Computed values

crystal, space group, system, functional, remark, result
ScPt2Zn, I4/mmm, -2.25% uniaxial strain along [100], HSE06 hybrid DFT, without LO-TO splitting, ω_max(Γ) 277 cm-1
LaYSn2, P4/mmm, -, DFT (PBEsol), -, DOS within ~0.2 eV of EF 0.913 states/eV per atom; C11 71.89 GPa; C12 75.14 GPa; C13 38.78 GPa; C33 107.7 GPa; C44 16.55 GPa
Ir1 Pt1 Sn4, "P4/mmm, #123", -, r2SCAN meta-GGA, -, electrical resistivity at 300 K 10.1 μΩ-cm
Bi3 Ir4 P4 Sb1, "P1, #1", -, HSE06 hybrid DFT, -, formation energy -0.57 eV per atom